- Na6Li2Ti7O18 [C2221], element: Na, temperature: 600, vacancies: 2: PET-MAD corrected by r2SCAN, by classical dynamics log10 Na self-diffusivity (or upper limit) in MD simulations with a DFT-corrected force field at T = 600 K and 2% Na-site vacancy concentration -5.77 cm²/s, log₁₀ of the 600 K Na ionic conductivity σ (Na vacancy fraction 2%, may be an upper limit) -0.64 log₁₀ of S/cm, Arrhenius barrier E_act for Na diffusion at a vacancy fraction of 2% on Na sites, by MD with a DFT-corrected force field 0.30 eV
- Na₃ErCl₆ [Fddd], element: Na, temperature: 600, vacancies: 2: PET-OMat corrected by r2SCAN+rVV10, by classical dynamics log10 Na self-diffusivity (or upper limit) in MD simulations with a DFT-corrected force field at T = 600 K and 2% Na-site vacancy concentration -5.54 cm²/s, log₁₀ of the 600 K Na ionic conductivity σ (Na vacancy fraction 2%, may be an upper limit) -0.73 log₁₀ of S/cm, Arrhenius barrier E_act for Na diffusion at a vacancy fraction of 2% on Na sites, by MD with a DFT-corrected force field 0.41 eV
- NaBH₃ [C2/m], element: Na, temperature: 600, vacancies: 2: PET-MAD corrected by r2SCAN, by classical dynamics log10 Na self-diffusivity (or upper limit) in MD simulations with a DFT-corrected force field at T = 600 K and 2% Na-site vacancy concentration -6.34 cm²/s, log₁₀ of the 600 K Na ionic conductivity σ (Na vacancy fraction 2%, may be an upper limit) -1.36 log₁₀ of S/cm, Arrhenius barrier E_act for Na diffusion at a vacancy fraction of 2% on Na sites, by MD with a DFT-corrected force field 0.62 eV
- cryolite-type sodium hexafluorogallate: PET-MAD corrected by r2SCAN, by classical dynamics (remark: an upper limit) log10 Na self-diffusivity (or upper limit) in MD simulations with a DFT-corrected force field at T = 600 K and 2% Na-site vacancy concentration -7.16 cm²/s, log₁₀ of the 600 K Na ionic conductivity σ (Na vacancy fraction 2%, may be an upper limit) -2.16 log₁₀ of S/cm